Q: What does BEEF-vdW give for an Au(Pt) center (6-fold site) in Ba3Ga2Pt7 [C2/m] (1 out of 21)?
A: The density of states within about 0.4 eV of the Fermi level is 0.379 states/eV per atom.

Q: What does DFT (r2SCAN) give for PdPt3Ti4 [Fmm2]?
A: The density of states within about 0.4 eV of the Fermi level is 0.931 states/eV per atom and the energy of mixing from TiPt and TiPd in the Pmma structure is -8.155 meV/atom.

Q: What does rVV10 give for an As(Te) center (site 5 of 7) in HfSeTe7Zr3 [Pm] (1 out of 14)?
A: The density of states within about 0.4 eV of the Fermi level is 0.299 states/eV per atom.

Q: What does hybrid DFT (HSE06) give for Ti4TaCo3 [P4/mmm]?
A: The density of states within about 0.4 eV of the Fermi level is 0.717 states/eV per atom.

Task: estimate the hybrid DFT (HSE06) result for a Fe(Al) center (site 3 of 6) in Al6Cu3Ru [P3m1] (1 out of 24).
Answer: density of states within about 0.4 eV of the Fermi level 0.190 states/eV per atom, spin polarisation near the Fermi level -1.25 %, net spin moment of the cell 4.126 μB and largest spin moment on one atom 3.563 μB

Q: What does TM give for a V(Ba)⁰ center in AuBaP [P-3m1] (54-site supercell)?
A: The density of states within about 0.4 eV of the Fermi level is 0.149 states/eV per atom.

Q: What does HSE03 give for LiLaRhSi2 [F222]?
A: The density of states within about 0.4 eV of the Fermi level is 0.471 states/eV per atom.

Q: What does DFT (PBEsol) give for O6UV2 [P-31m] (remark: doubtful)?
A: The density of states within about 0.4 eV of the Fermi level is 0.746 states/eV per atom and the spin polarisation near the Fermi level is 86.17 %.

Q: What does DFT (r2SCAN) give for B2CLa [R-3m]?
A: The density of states within about 0.4 eV of the Fermi level is 0.275 states/eV per atom.

Task: estimate the DFT (PBEsol) result for a neutral N-on-Ag antisite in Mn3AgN [P-4m2] (30-atom cell).
Answer: density of states within about 0.4 eV of the Fermi level 0.794 states/eV per atom, spin polarisation near the Fermi level 2.01 %, net spin moment of the cell 0.722 μB and largest spin moment on one atom 2.760 μB

Q: What does hybrid DFT (HSE06) give for a Rb(Ba) center (site 1 of 2) in AlBaGe [P6_3/mmc] (1 out of 16)?
A: The density of states within about 0.4 eV of the Fermi level is 0.393 states/eV per atom.

Q: What does r²SCAN+D3(BJ) give for a V(In)⁰ center (site 3 of 5) in CuIn7La2 [P4mm] (30-site supercell)?
A: The density of states within about 0.4 eV of the Fermi level is 0.358 states/eV per atom.

Q: What does hybrid DFT (HSE06) give for a V(Sn)⁰ center (4-fold site) in AuSn3Sr2Zn4 [P-4m2] (30-site supercell)?
A: The density of states within about 0.4 eV of the Fermi level is 0.318 states/eV per atom.

Q: What does DFT (r2SCAN) give for a Ru(Co)⁰ center in CoCrRu2 [P4/mmm] (32-site supercell) (remark: doubtful)?
A: The density of states within about 0.4 eV of the Fermi level is 0.964 states/eV per atom, the spin polarisation near the Fermi level is -18.93 %, the net spin moment of the cell is 2.61 μB and the largest spin moment on one atom is 2.659 μB.

Q: What does MGGAC give for LaYGa2 [I4/mmm]?
A: The density of states within about 0.4 eV of the Fermi level is 0.415 states/eV per atom.

Q: What does vdW-DF give for As substituting for Se (site 3 of 3) in Nb2W2S5Se3 [P1] (1 in 6)?
A: The density of states within about 0.4 eV of the Fermi level is 0.560 states/eV per atom.